Task: estimate the r2SCAN+rVV10 result for antipolar orthorhombic ZrO2 (space group Pbca) with substitutional tin at 3.12% of cation sites and charge-uncompensated vacancies at 3.12% of O sites (0 GPa, Zr31SnO62 quasirandom supercell, single configuration).
Answer: cell volume per cation 33.67 Å³

Q: What does r2SCAN+rVV10 give for HfO2 in the tetragonal P42/nmc structure with Al replacing 6.25% of the cations, charge-balanced by vacancies on 1.56% of the O sites (polar-phase (001) in-plane lattice, ε_∥ = +1%, this phase in its lowest-energy epitaxial orientation, single quasirandom Hf30Al2O63 supercell) (remark: the tetragonal cell is distorted, and is tetragonal only on average)?
A: The cell volume per cation is 33.44 Å³ and the (σ_xx + σ_yy)/2 with z along the plane normal, tensile positive is 3.7 GPa.

Q: What does r2SCAN+rVV10 give for polar orthorhombic (Pca21) HfO2 with Si on 6.25% of the cation sites (clamped to the polar phase's (111) plane at -2% biaxial strain, in its own lowest orientation, one quasi-random Hf30Si2O64 cell)?
A: The cell volume per cation is 32.32 Å³ and the (σ_xx + σ_yy)/2 with z along the plane normal, tensile positive is -7.7 GPa.

Q: What does r2SCAN+rVV10 give for La/Ta co-substituted Pca2₁ Hf0.5Zr0.5O2 (La on 6.25% of cation sites, Ta on 6.25% of cation sites) (zero stress, single Hf14Zr14La2Ta2O64 SQS, homogeneous polarization switching via Pbcm, O ions crossing the cation planes)?
A: The volume per cation site at the transition state is 33.40 Å³ and the calculated band gap (at the transition state) is 4.08 eV.

Task: estimate the r2SCAN+rVV10 result for Li and Si co-doped wurtzite AlN (12.5% and 25% of cation sites, respectively) (0 GPa, Al30Si12Li6N48 quasirandom supercell, single configuration).
Answer: cell volume per cation 20.13 Å³, axial ratio c/a 1.603 and mean u parameter 0.3807

Q: What does r2SCAN+rVV10 give for Be and Sn co-doped wurtzite AlN (25% and 25% of cation sites, respectively) (0 GPa, Al24Be12Sn12N48 quasirandom supercell, single configuration)?
A: The cell volume per cation is 21.52 Å³, the axial ratio c/a is 1.600 and the mean u parameter is 0.3807.

Task: estimate the r2SCAN+rVV10 result for zb-GaN:Zr with Zr on 6.25% of cation sites and compensating cation vacancies on 2.08% (0 GPa, Ga44Zr3N48 quasirandom supercell, single configuration).
Answer: cell volume per cation 23.11 Å³

Task: estimate the r2SCAN+rVV10 result for Hf0.5Zr0.5O2 in the tetragonal P42/nmc structure with Al replacing 12.5% of the cations, charge-balanced by vacancies on 3.12% of the O sites (polar-phase (001) in-plane lattice, ε_∥ = +2%, this phase in its lowest-energy epitaxial orientation, single quasirandom Hf14Zr14Al4O62 supercell) (remark: the tetragonal cell is distorted, and is tetragonal only on average).
Answer: cell volume per cation 33.94 Å³ and (σ_xx + σ_yy)/2 with z along the plane normal, tensile positive 7.4 GPa

Task: estimate the r2SCAN+rVV10 result for polar orthorhombic Hf0.5Zr0.5O2 (space group 29) with cation-site Al at 6.25% and compensating O vacancies on 1.56% of the O sublattice (biaxially strained (0%) (001) film, single Hf15Zr15Al2O63 SQS, coherent polarization reversal through the tetragonal structure) (remark: the tetragonal structure is distorted).
Answer: volume per cation site at the transition state 33.33 Å³ and calculated band gap (at the transition state) 4.07 eV

Task: estimate the r2SCAN+rVV10 result for polar orthorhombic (Pca21) Hf0.5Zr0.5O2 with Ti on 6.25% of the cation sites ((001) film at -2% biaxial strain, one quasi-random Hf15Zr15Ti2O64 cell, uniform polarization reversal through the tetragonal structure).
Answer: volume per cation site at the transition state 32.37 Å³ and calculated band gap (at the transition state) 3.61 eV

Task: estimate the r2SCAN+rVV10 result for polar orthorhombic Hf0.5Zr0.5O2 (space group 29) with cation-site Sr at 3.12% and compensating O vacancies on 1.56% of the O sublattice ((111) film, equibiaxial strain +1%, one SQS realization, cell contents Zr16Hf15SrO63).
Answer: cell volume per cation 34.15 Å³, average anion off-centering along the polar direction, relative to the fluorite sites 0.272 Å and (σ_xx + σ_yy)/2 with z along the plane normal, tensile positive 3.4 GPa

Q: What does r2SCAN+rVV10 give for Sc-substituted Pbca ZrO2 (antipolar orthorhombic), Sc/(all cations) = 6.25%, compensating O vacancy site fraction = 1.56% (polar-phase (001) in-plane lattice, ε_∥ = 0%, this phase in its lowest-energy epitaxial orientation, single quasirandom Zr30Sc2O63 supercell)?
A: The cell volume per cation is 33.55 Å³ and the (σ_xx + σ_yy)/2 with z along the plane normal, tensile positive is -1.0 GPa.

Q: What does r2SCAN+rVV10 give for the noncentrosymmetric orthorhombic Pca2₁ polymorph of Hf0.5Zr0.5O2 (ε = +1% (biaxial), (001) film, Hf16Zr16O64 SQS supercell, uniform P reversal, oxygen moving across the cation planes via a Pbcm structure)?
A: The volume per cation site at the transition state is 32.92 Å³ and the calculated band gap (at the transition state) is 4.46 eV.

Q: What does r2SCAN+rVV10 give for polar orthorhombic ZrO2 (space group 29) with cation-site Mg at 3.12% and compensating O vacancies on 1.56% of the O sublattice (film orientation (001), biaxial strain -2%, one Zr31MgO63 SQS, switching path: uniform, polar ↔ spacer layer swap)?
A: The volume per cation site at the transition state is 32.98 Å³ and the calculated band gap (at the transition state) is 4.21 eV.

Q: What does r2SCAN+rVV10 give for sphalerite-type Al0.67Sc0.33N with Gd occupying 12.5% of the cation sublattice (0 GPa, Al26Sc16Gd6N48 quasirandom supercell, single configuration)?
A: The cell volume per cation is 25.04 Å³.

Q: What does r2SCAN+rVV10 give for polar orthorhombic ZrO2 (space group 29) with cation-site Al at 12.5% and compensating O vacancies on 3.12% of the O sublattice (0 GPa, Zr28Al4O62 quasirandom supercell, single configuration) (remark: the polar phase is strongly distorted)?
A: The cell volume per cation is 33.34 Å³ and the average anion off-centering along the polar direction, relative to the fluorite sites is 0.171 Å.

Task: estimate the r2SCAN+rVV10 result for polar orthorhombic Hf0.5Zr0.5O2 (space group 29) with cation-site Ca at 3.12% and compensating O vacancies on 1.56% of the O sublattice (polar-phase (111) in-plane lattice, ε_∥ = -2%, this phase in its lowest-energy epitaxial orientation, single quasirandom Zr16Hf15CaO63 supercell).
Answer: cell volume per cation 32.94 Å³ and (σ_xx + σ_yy)/2 with z along the plane normal, tensile positive -8.0 GPa

Q: What does r2SCAN+rVV10 give for antipolar orthorhombic (Pbca) Hf0.5Zr0.5O2 with Al on 3.12% of the cation sites, Y on 3.12% of the cation sites and compensating vacancies on 1.56% of the O sites (stress-free, one quasi-random Hf15Zr15AlYO63 cell)?
A: The cell volume per cation is 33.29 Å³.

Task: estimate the r2SCAN+rVV10 result for zinc blende GaN with compensating vacancies on 4.17% of the cation sites and compensating vacancies on 4.17% of the N sites (stress-free, Ga46N46 cell).
Answer: cell volume per cation 22.81 Å³

Task: estimate the r2SCAN+rVV10 result for antipolar orthorhombic HfO2 (Pbca) with 6.25% N substitution on the anion sublattice and 3.12% compensating vacancies on the O sublattice (unstrained Hf32O58N4 supercell).
Answer: cell volume per cation 33.01 Å³

Task: estimate the r2SCAN+rVV10 result for polar orthorhombic (Pca21) Hf0.5Zr0.5O2 with Cr on 6.25% of the cation sites and compensating vacancies on 1.56% of the O sites (stress-free, one quasi-random Hf15Zr15Cr2O63 cell, uniform polarization reversal through the tetragonal structure) (remark: the tetragonal structure is distorted).
Answer: volume per cation site at the transition state 33.58 Å³ and calculated band gap (at the transition state) 1.85 eV

Q: What does r2SCAN+rVV10 give for La/Ta co-substituted Pca2₁ HfO2 (La on 12.5% of cation sites, Ta on 12.5% of cation sites) (unstressed, one Hf24La4Ta4O64 SQS, +P to −P along the lowest unconstrained path located, 32 f.u. switched) (remark: the polar phase is strongly distorted; the saddle is unconfirmed)?
A: The volume per cation site at the transition state is 35.39 Å³ and the calculated band gap (at the transition state) is 4.33 eV.

Q: What does r2SCAN+rVV10 give for HfO2 in the tetragonal P42/nmc structure with Sc replacing 12.5% of the cations, charge-balanced by vacancies on 3.12% of the O sites (polar-phase (001) in-plane lattice, ε_∥ = +2%, this phase in its lowest-energy epitaxial orientation, single quasirandom Hf28Sc4O62 supercell) (remark: the tetragonal cell is distorted, and is tetragonal only on average)?
A: The cell volume per cation is 34.24 Å³ and the (σ_xx + σ_yy)/2 with z along the plane normal, tensile positive is 5.4 GPa.

Task: estimate the r2SCAN+rVV10 result for wurtzite GaN with Gd on 8.33% of the cation sites ((0001) film at 0% biaxial strain, one quasi-random Ga44Gd4N48 cell).
Answer: cell volume per cation 23.65 Å³, axial ratio c/a 1.614, mean u parameter 0.3792 and (σ_xx + σ_yy)/2 with z along the plane normal, tensile positive 0.0 GPa

Task: estimate the r2SCAN+rVV10 result for Ga-substituted Pbca Hf0.5Zr0.5O2 (antipolar orthorhombic), Ga/(all cations) = 6.25%, compensating O vacancy site fraction = 1.56% (polar-phase (111) in-plane lattice, ε_∥ = +1%, this phase in its lowest-energy epitaxial orientation, single quasirandom Hf15Zr15Ga2O63 supercell).
Answer: cell volume per cation 33.47 Å³ and (σ_xx + σ_yy)/2 with z along the plane normal, tensile positive 3.7 GPa

Task: estimate the r2SCAN+rVV10 result for layered hexagonal (held flat) AlN with B on 4.17% of the cation sites (clamped to the wurtzite phase's (0001) plane at +1% biaxial strain, one quasi-random Al46B2N48 cell).
Answer: cell volume per cation 18.55 Å³, axial ratio c/a 1.420 and (σ_xx + σ_yy)/2 with z along the plane normal, tensile positive -23.6 GPa

Q: What does r2SCAN+rVV10 give for tetragonal (P42/nmc) ZrO2 with Gd on 18.8% of the cation sites and compensating vacancies on 4.69% of the O sites (stress-free, one quasi-random Zr26Gd6O61 cell) (remark: nearer to cubic than to tetragonal)?
A: The cell volume per cation is 34.35 Å³.

Task: estimate the r2SCAN+rVV10 result for the antipolar Pbca phase of ZrO2 with 12.5% of the cations replaced by Gd, another 6.25% by Ce and 3.12% of the O atoms removed for charge compensation (0 GPa, Zr26Gd4Ce2O62 quasirandom supercell, single configuration) (remark: the antipolar phase is strongly distorted).
Answer: cell volume per cation 34.93 Å³

Q: What does r2SCAN+rVV10 give for polar orthorhombic (Pca21) HfO2 with Yb on 12.5% of the cation sites and compensating vacancies on 3.12% of the O sites (stress-free, one quasi-random Hf28Yb4O62 cell, lowest unconstrained path found for polarization reversal in 32 formula units) (remark: 4f levels left out)?
A: The volume per cation site at the transition state is 33.61 Å³ and the calculated band gap (at the transition state) is 4.54 eV.

Q: What does r2SCAN+rVV10 give for wurtzite AlN with Ca on 16.7% of the cation sites and Ti on 16.7% of the cation sites (stress-free, one quasi-random Al32Ca8Ti8N48 cell, lowest unconstrained path found for polarization reversal in 48 formula units)?
A: The volume per cation site at the transition state is 23.46 Å³, the saddle-point c/a ratio is 1.552 and the calculated band gap (at the transition state) is 1.39 eV.

Task: estimate the r2SCAN+rVV10 result for Ti-substituted Pca2₁ ZrO2, 9.38% of cation sites (zero stress, single Zr29Ti3O64 SQS, homogeneous polarization switching via Pbcm, O ions crossing the cation planes).
Answer: volume per cation site at the transition state 32.65 Å³ and calculated band gap (at the transition state) 3.46 eV

Q: What does r2SCAN+rVV10 give for polar orthorhombic HfO2 (space group 29) with cation-site Ni at 3.12% and compensating O vacancies on 1.56% of the O sublattice (stress-free cell, one SQS of composition Hf31NiO63, uniform +P to -P reversal, polar ↔ spacer layers) (remark: another path to the same state is lower)?
A: The volume per cation site at the transition state is 35.12 Å³ and the calculated band gap (at the transition state) is 2.54 eV.